DFT results

HfZr2 [P6/mmm], (10-10) facet, 8.6 Å film; HSE12s+SOC (remark: doubtful: it includes the strain energy of another functional's geometry); surface energy σ: 2.2 J m-2
Cs2SrZn2Se4 [C2/m], (010) surface, 8.4 Å film; r²SCAN; surface energy σ: 0.5 J m-2
alpha-RuP4 [P2_1/c], (010) facet, 4.7 Å film; DFT-LDA (remark: doubtful: it includes the strain energy of another functional's geometry); surface energy σ: 1.7 J m-2
HfAuAg [P4/mmm], (110) facet, 7.5 Å film; vdW-DF (remark: doubtful: it includes the strain energy of another functional's geometry); surface energy σ: 1.3 J m-2
SrZn2 [P63/mmc], (10-10) surface, 10.0 Å film; SevenNet-0 (machine-learned potential); surface energy σ: 0.3 J m-2
AgCu9 [Pmmm], (110) facet, 4.2 Å film; EAM (force field); surface energy σ: 1.2 J m-2
CsCl2 [I4/mmm], (100) facet, 9.4 Å film; GGA-PBEsol; surface energy σ: 0.2 J m-2
Sr2Ir [Fm-3m], (110) facet, 10.1 Å film; r²SCAN; surface energy σ: 0.7 J m-2
LaAg2Zn [R-3m], (11-20) facet, 11.4 Å film; GGA-PBEsol; surface energy σ: 1.0 J m-2
Sr2PtH6 [Cmce], (110) facet, 5.1 Å film; GGA-PBEsol; surface energy σ: 0.7 J m-2
RuPt4Pd3 [I4/mmm], (100) facet, 9.7 Å film; r²SCAN; surface energy σ: 2.1 J m-2
Ir2Si [Pnma], (100) facet, 10.5 Å film; HSEsol (remark: doubtful: it includes the strain energy of another functional's geometry); surface energy σ: 3.0 J m-2